formula  symmetry  theory  lowest zone-center optical phonon frequency (negative if imaginary) [cm^-1]
Ir2Sn3  C2/c, monoclinic  PET-OMAD-S (machine-learned potential)  60.49
Ru5Pt4  I4/mmm  PET-OMAD-S (machine-learned potential)  111.4
Y6ZnSe5  C2/m  PET-MAD-S 1.6 (machine-learned potential)  76.82
LaAu2In  P63/mmc  MACE-MPA-0 (machine-learned potential)  36.82